First-principles data

At the r2SCAN meta-GGA level, a (1 0 0)-oriented ordered CdS₀.₄Se₀.₆ surface (space group Imm2) (6.3 Å thick film) shows a VBM depth below vacuum of 5.97 eV.
At the r2SCAN meta-GGA level, Hf₃TaC₂N₂ (space group Cmmm) shows a D(E) averaged from about 0.4 eV below to about 0.4 eV above EF of 0.268 states/eV per atom.
According to AM05, a neutral Se monovacancy (V_Se) in Ga₂SSe₂ (space group I4₁md) (30-atom supercell) has a calculated maximum bandgap in the neighbourhood of the Fermi energy of 1.254 eV and a calculated energy of the lowest unoccupied state relative to the highest occupied state of 1.254 eV.
At the HSE06 hybrid DFT level, the (100) surface of K2NaSbO4 (space group I-4) (12.2 Å film) shows an E_vac − E_CBM of 2.91 eV.
According to GGA-PBEsol, a neutral Se-on-Te antisite in CuTe2Se2 (space group P-1) (30-atom cell) has a D(E) averaged from about 0.4 eV below to about 0.4 eV above EF of 0.409 states/eV per atom.
At the Stillinger-Weber (force field) level, Cd2Hg3STe4 (space group Cm) (remark: without LO-TO splitting) shows a top zone-centre optical mode of 328 cm⁻¹.
According to DFT-LDA, Ru on the Mn site (Ru_Mn) in MnSn₂ (space group I4/mcm) (12.5% Ru-doped) has a D(E) averaged from about 0.4 eV below to about 0.4 eV above EF of 0.622 states/eV per atom, a spin polarization near EF of -22.99 %, a total magnetic moment per cell of 14.56 Bohr magnetons and a max. atomic spin moment ms of 2.517 Bohr magnetons.
According to r2SCAN meta-GGA, Al on the Sn site (Al_Sn) (site 4 of 6) in ordered Sn₀.₅Ge₀.₂₅Si₀.₂₅ (space group Pm) (on 1 of 12 sublattice sites) has an a of 7.373 Å, a unit-cell parameter b of 4.240 Å, a unit-cell edge length c of 10.55 Å, an average distance from the impurity site to the 4 nearest atoms of 2.568 Å and a relative change in volume per atom of -1.762 %.
According to r2SCAN+D3(BJ)-ATM, a (1 1 0)-oriented TaAu₅ surface (space group C2/m) (8.3 Å thick film) (remark: doubtful: it includes the strain energy of another functional's geometry) has a γ_surf of 1.50 J m⁻².
According to PET-OMAD-S (machine-learned potential), a (101̄1)-oriented AuAg₄ surface (space group R3̄m) (7.4 Å thick film) has a γ_surf of 1.18 J m⁻².
According to GAM, a (0 1 0)-oriented Co₂Pt₂Cu surface (space group Imm2) (3.6 Å thick film) has a D(E) averaged from about 0.2 eV below to about 0.2 eV above EF of 1.248 states/eV per atom, a spin polarization near EF of -74.28 % and a max. atomic spin moment ms of 2.111 Bohr magnetons.
According to r2SCAN-L, a neutral Hg monovacancy (V_Hg) in Pd₅HgSe (space group P4/mmm) (28-atom cell, chemical potentials of the pure elements) (remark: doubtful: it includes the strain energy of another functional's geometry) has an E_f of 1.75 eV.
According to AM05, a neutral Ir vacancy (site 2 of 2) in WRuIr2O8 (space group Cmm2) (24-atom cell, from the pure elements) (remark: doubtful: it includes the strain energy of another functional's geometry) has an E_f of 0.25 eV.
According to HSE06 hybrid DFT, a neutral Ag monovacancy (V_Ag) (13-fold site) in Ag₂Sn (space group P6̄2m) (27-atom supercell) has a D(E) averaged from about 0.4 eV below to about 0.4 eV above EF of 0.275 states/eV per atom.
According to rVV10, a sheet of BiSb2GaTe6 (space group Cm) (2 layers) has an E_vac − E_CBM of 4.67 eV.
According to HSE06 hybrid DFT, a neutral Te-on-Ga antisite (Te_Ga) in In₂GaTe₂Se (space group I4mm) (30-atom cell, chemical potentials of the pure elements) (remark: doubtful: it includes the strain energy of another functional's geometry) has an E_f of 0.81 eV.
At the AM05 level, Sr substituting for Ba (site 2 of 2) in Ba3Cu4P4 (space group P-3m1) (1 in 9) shows a D(E) averaged from about 0.4 eV below to about 0.4 eV above EF of 0.431 states/eV per atom.
At the MACE-MPA-0 (machine-learned potential) level, V₃Ni₂ (space group I4/mmm) shows a volume of 12.2 Å3/atom.
According to HSE06 hybrid DFT, a free-standing 2D crystal of ZrPtSSe₃ has a calculated maximum bandgap in the neighbourhood of the Fermi energy of 1.383 eV and a calculated energy of the lowest unoccupied state relative to the highest occupied state of 1.383 eV.
At the HSE06 hybrid DFT level, P on the C site (P_C) in Zr₃AlC₂ MAX phase (on 1 of 12 sublattice sites) shows a substitution energy E_sub of 0.07 eV.
According to HSE06 hybrid DFT, a neutral Ta monovacancy (V_Ta) in Ta₂BP (space group P6₃/mmc) (32-atom supercell) has a D(E) averaged from about 0.4 eV below to about 0.4 eV above EF of 0.258 states/eV per atom.
According to r2SCAN meta-GGA, Mo on the W site (Mo_W) in Zr₂W₂C₃ (space group R3̄m) (on 1 of 8 sublattice sites) has an a of 3.165 Å, a unit-cell edge length c of 30.68 Å, an average distance from the impurity site to the 3 nearest atoms of 2.141 Å and a relative change in volume per atom of 0.056 %.
At the r2SCAN meta-GGA level, the (1 0 1) surface plane of sellaite (MgF₂) (12.8 Å thick film) shows a γ_surf of 0.90 J m⁻².
At the r2SCAN meta-GGA level, Se substituting for S (site 2 of 3) in wurtzite-stannite Cu2HgGeS4 (space group Pmn21) (1 in 16) shows an a of 7.731 Å, a unit-cell parameter b of 6.556 Å, a unit-cell edge length c of 6.343 Å, an average distance from the impurity site to the 4 nearest atoms of 2.460 Å and a relative change in volume per atom of 0.961 %.
According to r2SCAN meta-GGA, the (11-20) surface of Ba3Sr (space group P-6m2) (4.3 Å film) has an average nearest-neighbor distance ⟨dNN⟩ of 4.427 Å, an extent of the slab's atomic coordinates along the surface normal of 2.602 Å and a minimum atomic pair distance r_min of 4.395 Å.
At the TM level, a (1 1 0)-oriented FrCuAs surface (space group C2/m) (11.9 Å thick film) shows a VBM depth below vacuum of 3.71 eV.
According to HSE06 hybrid DFT, a slab model of the (001) surface of Ba₃Au₂Ge₄ (around 9 Å in thickness, indices relative to the ordered structure's axes) has an electron work function of 3.28 eV.
At the TASK level, Ag₃PSe₄ (space group Pmn2₁) shows a calculated maximum bandgap in the neighbourhood of the Fermi energy of 1.432 eV and a calculated energy of the lowest unoccupied state relative to the highest occupied state of 1.432 eV.
At the r2SCAN meta-GGA level, a (1 1 0)-oriented fluorite NpO₂ surface (5.6 Å thick film) (remark: doubtful: it includes the strain energy of another functional's geometry) shows a γ_surf of 1.56 J m⁻².
According to SCAN+rVV10, ordered Sn₁.₂₅Ge₀.₇₅Te (space group Cm) has an E_form of 0.05 eV/atom.
At the PET-OMat-S (machine-learned potential) level, a neutral P-on-Pt antisite (P_Pt) in Y₈Pt₃PSe₄ (space group R3̄m) (32-atom cell, chemical potentials of the pure elements) shows an E_f of -1.34 eV.
At the DFT-LDA level, a (0 0 1)-oriented MgRhZn surface (space group I4/mmm) (20.4 Å thick film) (remark: doubtful) shows a D(E) averaged from about 0.2 eV below to about 0.2 eV above EF of 0.428 states/eV per atom.